Calculated properties

When aqueous-phase [Ru(NO₃)(H₂O)₅]2+ (octahedral, doublet, ligand bound by 1 O; ligand, in any protonation state: nitrate) is calculated with ωB97M-V/SMD//B3LYP-D4 with no outer waters, the Ru–O(ligand) Wiberg bond index is 0.49, the smallest Ru–O(water) Wiberg bond index (WBI) is 0.33 and the WBI_max(Ru–OH₂) is 0.41.